| Formula | Space group | System | Method | Remark | Result |
|---|---|---|---|---|---|
| m-hafnium dioxide | - | Cu interstitial, net magnetization 0 μB (q = +1), 1 μB (q = 0) | r2SCAN meta-GGA | one charge is never the lowest (negative U); the host also self-traps holes; from an extrapolated curve; such barriers missed their lab check, and real ones can be far lower | Marcus barrier for valence-band hole capture by the 0 charge state 2.25 eV |
| 4H-SiC | P63mc | vanadium (V, which isn't a vacancy) on Si's site, on the quasi-cubic site of Si, net spin 0 μB at charge +1 and 1 μB at charge 0 | HSE06 hybrid DFT | such barriers missed their lab check, and real ones can be far lower | nonradiative electron capture barrier in the Marcus approximation, charge state +1 before capture 2.06 eV; classical hole capture barrier at charge 0 from the configuration coordinate diagram 0.38 eV; Marcus barrier for valence-band hole capture by the 0 charge state 0.34 eV |
| β-trisilicon tetranitride | P6₃/m, No. 176 | Ti interstitial, M_tot = 2 μ_B at q = 0, M_tot = 1 μ_B at q = -1, metastable state at q = 0 | HISS | one charge is never the lowest (negative U); the carrier changes its orbital on the way; such barriers missed their lab check, and real ones can be far lower | nonradiative electron capture barrier in the Marcus approximation, charge state 0 before capture 0.46 eV |
| diamond cubic Si | Fd-3m | Ag on Si's site next to interstitial H, net spin 1 μB at charge +1 and 2 μB at charge 0 | HSE06 hybrid DFT | the spin is unsure; such barriers missed their lab check, and real ones can be far lower | nonradiative electron capture barrier in the Marcus approximation, charge state +1 before capture 1.61 eV; Marcus barrier for valence-band hole capture by the 0 charge state 0.02 eV |
| alpha-quartz silicon dioxide | - | O vacancy neighboring S replacing O, net magnetization 0 μB (q = 0), 1 μB (q = -1) | DD-r²SCAN | the same atoms are lower as another defect; the carrier changes its orbital on the way; such barriers missed their lab check, and real ones can be far lower | nonradiative electron capture barrier in the Marcus approximation, charge state 0 before capture 0.04 eV |
| alpha-gallium(III) nitride | - | Ga vacancy neighboring Sc replacing Ga, net magnetization 3 μB (q = 0), 2 μB (q = -1) | DD-r²SCAN | the spin is unsure; the carrier moves to other atoms on the way, and a lower barrier may exist; such barriers missed their lab check, and real ones can be far lower | Marcus barrier for valence-band hole capture by the -1 charge state 0.42 eV |
| monoclinic gallia | - | C replacing O, O sublattice position coordinated by 4 Ga atoms, mean separation 2.01 Å, total spin magnetization 1 μB (charge state -1), 0 μB (charge state -2), metastable state of the -1 defect | r2SCAN meta-GGA | the host also self-traps holes; such barriers missed their lab check, and real ones can be far lower | Marcus barrier for valence-band hole capture by the -2 charge state 0.58 eV |
| diamond-cubic germanium | Fd-3m, No. 227 | H interstitial neighboring a substitutional Sn impurity, net magnetization 1 μB (q = 0), 0 μB (q = -1) | DD-r²SCAN | one charge is never the lowest (negative U); such barriers missed their lab check, and real ones can be far lower | nonradiative electron capture barrier in the Marcus approximation, charge state 0 before capture 0.38 eV; Marcus barrier for valence-band hole capture by the -1 charge state 0.04 eV |